Task: estimate the DFT (r2SCAN) result for Cs2NpTa3O12 [R-3m].
Answer: calculated direct band gap with SOC 0.76 eV